DFT results

## RhIn contact on Si(111)
r2SCAN meta-GGA results
interfacial energy per unit area (γ_int): -0.08 J/m^2

## HfGa₂ contact on Si(001)
r2SCAN with HSE06 band edges results
remark: this method failed its lab check
Schottky barrier height for electrons: 0.21 eV
Schottky barrier height for holes: 0.91 eV

## N in place of Ge or Si at the interface of Ge on Si(001), 1.69×10¹⁴ per cm²
r2SCAN meta-GGA results
remark: another sort of site lies lower
relative energy E_rel on a lattice site in the 1st atomic plane of Si (main interface site taken as zero): 0.27 eV
energy change on moving the impurity from the main interface site to a substitutional site in the germanium interior: 0.50 eV

## I4/mmm Hf3Te2(001) on F-43m ZnSe(100)
r2SCAN+rVV10 results
d_min (film–substrate): 3.07 angstrom
interface dipole: -0.72 eV

## TiSi₂ contact on AlGaSb₂(001)
r2SCAN meta-GGA results
interfacial energy per unit area (γ_int): 1.22 J/m^2

## NiAl(110) (Pm3̄m) on HoNiSb(110) (F4̄3m)
r2SCAN+rVV10 results
d_min (film–substrate): 2.34 angstrom
interface dipole: 1.16 eV

## InGaN₂(010) (Pmc2₁) [wurtzite (10-10)] on Tb₂O₂Te(101) (I4/mmm)
r2SCAN+rVV10 results
separation work: 1.36 J/m^2
d_min (film–substrate): 2.17 angstrom
interface dipole: 1.39 eV

## In₀.₃₁₂₅Ga₀.₆₈₇₅P₀.₈₇₅Sb₀.₁₂₅/GaP₀.₂₅As₀.₇₅ heterojunction, pseudomorphic on In₀.₃₁₂₅Al₀.₆₈₇₅P(001)
HSE06 with spin–orbit coupling results
barrier height for electrons going from In0.3125Ga0.6875P0.875Sb0.125 to GaP0.25As0.75: -0.042 eV
barrier height for holes going from In0.3125Ga0.6875P0.875Sb0.125 to GaP0.25As0.75: 0.039 eV
theoretical band gap Eg of In₀.₃₁₂₅Ga₀.₆₈₇₅P₀.₈₇₅Sb₀.₁₂₅: 1.639 eV
theoretical band gap Eg of GaP0.25As0.75: 1.636 eV

## Co₂AlSi₂(011̄1) (P3̄m1) contact on Cu₂CdSiTe₄(001) (I4̄2m)
r2SCAN+rVV10 with HSE06 band edges results
remark: this method failed a lab check: a barrier's change between two metals on one substrate
Schottky barrier height for electrons: 0.49 eV
Schottky barrier height for holes: 0.64 eV

## GaN(112̄0) (P6₃mc) covered by BN(110) (F4̄3m)
r2SCAN+rVV10 with HSE06 band edges results
barrier height for holes going from BN to GaN: -0.88 eV
barrier height for electrons going from GaN to BN: 1.72 eV

## Ni3Si on AlGaN2(10-10)
r2SCAN with HSE06 band edges results
remark: this method failed its lab check
Schottky barrier height for electrons: 1.86 eV
Schottky barrier height for holes: 2.32 eV

## amorphous P0.6Mg0.4O1.9 on 4H-SiC
r2SCAN meta-GGA results
remark: a learned potential made the glass
insulator density: 2.247 g cm⁻³
electronic contribution to the insulator's dielectric constant: 2.120